Simulation summary

[r²SCAN+rVV10] LiCu3Bi8Te2 [R3m]: E_f = -0.08 eV atom⁻¹
[r²SCAN+U] Ta3TiO6 [R-3, #148]: E_f = -2.84 eV atom⁻¹
[DFT (r2SCAN)] Na4ScAs [I4/mmm]: E_f = -0.49 eV atom⁻¹
[DFT (r2SCAN)] Nd3N2S [P-3m1, #164]: E_f = -1.86 eV atom⁻¹
[DFT (r2SCAN)] W5Al12N13 [I-4m2, #119]: E_f = -1.25 eV atom⁻¹
[r²SCAN+rVV10] Bi2Cu2Ba [I4/mmm, #139]: E_f = -0.34 eV atom⁻¹
[DFT (r2SCAN)] Mo4MgSrO14 [P-1, #2]: E_f = -2.36 eV atom⁻¹
[r²SCAN+rVV10] LiSi3As3 [Pbam, #55]: E_f = -0.24 eV atom⁻¹
[DFT (r2SCAN)] Al4Na11KF24 [R3, #146]: E_f = -3.39 eV atom⁻¹
[DFT (r2SCAN)] Co2SiP4 [Fd-3m]: E_f = -0.21 eV atom⁻¹
[hybrid DFT (HSE06)] MgCa2As2 [Cmc2_1, #36]: E_f = -1.18 eV atom⁻¹
[r²SCAN+rVV10] ZnHgSiSe4 [I-4, #82]: E_f = -0.53 eV atom⁻¹
[r²SCAN+U] ramsdellite manganese dioxide: E_f = -1.83 eV atom⁻¹; vs experimental value: formation enthalpy -520.1 kJ/mol (orthorhombic, 298 K)
[DFT (PBEsol)] Nb2TaSe [P4/nmm, #129]: E_f = -0.42 eV atom⁻¹
[DFT (r2SCAN)] Sr2La2MgO8 [C2/c, #15]: E_f = -2.78 eV atom⁻¹
[DFT (r2SCAN)] In2Cu2Se3S [C2, #5]: E_f = -0.58 eV atom⁻¹
[DFT (r2SCAN)] Lu2Sc2C3 [I213]: E_f = -0.56 eV atom⁻¹
[hybrid DFT (HSE06)] GeO2 [I-43m]: E_f = -1.67 eV atom⁻¹; vs experimental value: GeO2 (phase not stated): formation enthalpy -580 kJ/mol (298 K)
[revTPSS] thorium nitride bromide [P4/nmm, #129]: E_f = -2.00 eV atom⁻¹
[r²SCAN+rVV10] Ga2La2As [R-3m, #166]: E_f = -1.22 eV atom⁻¹
[hybrid DFT (HSE06)] Nb2SrN4 [P2_1/c, #14]: E_f = -1.07 eV atom⁻¹
[r²SCAN+rVV10] Ge3TeSe2 [Pnma]: E_f = -0.14 eV atom⁻¹
[r²SCAN+U] Ni9O14 [C2/m, #12]: E_f = -0.89 eV atom⁻¹
[r²SCAN+U] orthorhombic YFeO3 [Pnma]: E_f = -2.87 eV atom⁻¹
[DFT (r2SCAN)] AlCo2Si2 [P-4c2, #116]: E_f = -0.23 eV atom⁻¹
[DFT (r2SCAN)] Ta2AlGaNa4O10 [Pmc2_1, #26]: E_f = -2.67 eV atom⁻¹
[DFT (r2SCAN)] Ca3Ta4Nb2O12 [Pmm2]: E_f = -2.91 eV atom⁻¹
[DFT (r2SCAN)] Pd2B [Pbcn, #60]: E_f = -0.27 eV atom⁻¹
[DFT (r2SCAN)] La3RuN4S [Pnma]: E_f = -1.25 eV atom⁻¹
[r²SCAN+U] Ti2Cu3LiO6 [C2/m, #12]: E_f = -2.19 eV atom⁻¹
[DFT (r2SCAN)] HfRhCu2 [I4/mmm]: E_f = -0.48 eV atom⁻¹
[DFT (r2SCAN)] VTa3Sr4O12 [P4/mnc, #128]: E_f = -3.19 eV atom⁻¹